Computed values

crystal  space group  system  functional  ⟨dNN⟩ [Å]  smallest first-neighbour distance of sulfur [Å]  distance from S to its farthest first-shell neighbor [Å]
Cd3HgZn2S6  Cm  +2.4% strain along the [100] axis, no transverse cell relaxation  r2SCAN meta-GGA  2.443  2.365  2.613